HSE06 gives RbNaZn2As2 in P-3m1 a theoretical band gap of 1.08 eV.